When rhombohedral ordered Ta₀.₂₅Nb₀.₇₅Co₂ in R3m, No. 160 is calculated with LDA (remark: doubtful: it includes the strain energy of another functional's geometry), the formation energy is -0.2 eV/atom.
We ran GGA-PBEsol on a 2D sheet of InBr₃ (indium tribromide) and found that its formation energy is -1.0 eV/atom.
When hexagonal Ni₃Pt in P-6m2, No. 187 is calculated with SCAN (remark: doubtful: it includes the strain energy of another functional's geometry), the formation energy is 0.0 eV/atom.
When Bi2SbTe3 in P3m1 is calculated with PET-OMat-S (machine-learned potential) (remark: doubtful: it includes the strain energy of another functional's geometry), the formation energy is -0.1 eV/atom.
We ran PET-MAD-S 1.6 (machine-learned potential) on tetragonal NaCuHgTe₂ in P-4m2, No. 115 and found that its formation energy is -0.3 eV/atom.
We ran PBE+U on orthorhombic BaCdNi₄O₈ in Imm2, No. 44 and found that its formation energy is -1.2 eV/atom.
We ran MS2 on a 2D sheet of AsSbSe₃ and found that its formation energy is -0.1 eV/atom.
When hexagonal Ta₂MoN₃ in P-6, No. 174 is calculated with GGA-PBE, the formation energy is -0.8 eV/atom.